[HSE06+D3(BJ)] Si3Bi4 in P-43m: calculated lowest direct band-gap energy E_dir = 0.508 eV
[DFT (PBEsol)] Sn4PdNiOs2Ta4 in I-4, -1.5% (001) biaxial strain: calculated lowest direct band-gap energy E_dir = 0.831 eV
[hybrid DFT (HSE06)] ordered Zn0.2Hg0.8S in P3m1: calculated lowest direct band-gap energy E_dir = 0.667 eV
[PBEsol0] S in C2/c, under 2 GPa pressure: calculated lowest direct band-gap energy E_dir = 3.873 eV
[evGW0@r²SCAN] NbBi3O7 in C222_1, +0.8% (010) biaxial strain: calculated lowest direct band-gap energy E_dir = 3.129 eV
[PBE0] LuCs3F6 in Fm-3m: calculated lowest direct band-gap energy E_dir = 8.403 eV
[evGW0@r²SCAN] CdS in P3m1: calculated lowest direct band-gap energy E_dir = 2.207 eV; vs experiment: CdS (wurtzite, P63mc): band gap 2.5 eV
[optB86b-vdW] LuCaNaH6 in P-6, +1.6% (11-20) biaxial strain: calculated lowest direct band-gap energy E_dir = 3.651 eV
[TASK] HfO in P-62m (remark: doubtful: the gap is so narrow that the bands may be crossed or inverted): calculated lowest direct band-gap energy E_dir = 0.371 eV
[DD-RSH-CAM] PtHfSr2O6 in Fm-3m: calculated lowest direct band-gap energy E_dir = 4.842 eV, median optical transition energy = 10.42 eV
[HSE06+D3] SnHf2S2Se4 in P3m1, under 3 GPa pressure: calculated lowest direct band-gap energy E_dir = 1.960 eV, hole eff. mass (directional harmonic avg.) = 0.279 m0
[DD-r²SCANH] Mg2AuAlTe4 in I-42m, on the lattice of Mg2AgAlTe4: calculated lowest direct band-gap energy E_dir = 2.226 eV